Calculations on ordered Mg0.125Zn0.875Se [F-43m, No. 216] with PBEsol, with the gap widened to HSE06's yield an ε∞ (scissor-corrected to the HSE06 gap) of 5.9 and a static dielectric constant with the band gap corrected to the HSE06 value of 9.2.
Calculations on V2ZnC MAX phase with r2SCAN meta-GGA yield a cell volume per atom of 11.8 Å3/atom.
Calculations on cesium metatitanate (Cs2TiO3) [Cmce, No. 64] with r²SCAN+U yield a cell volume per atom of 22.7 Å3/atom.
Calculations on antimonic sulfide (Sb2S5) [P2_1, No. 4] with r²SCAN+rVV10 yield a cell volume per atom of 27.1 Å3/atom.